Calculated properties

When a substitutional Sn impurity at the Te site in CdTe is calculated with r2SCAN+rVV10, the distance from the Sn atom to its nearest neighbour, Cd (charge +2) is 2.81 Å, the displacement of the Sn atom from the lattice site (charge +2) is 1.78 Å, the distance from the Sn atom to its nearest neighbour, Cd (charge -1) is 2.68 Å and the displacement of the Sn atom from the lattice site (charge -1) is 0.03 Å.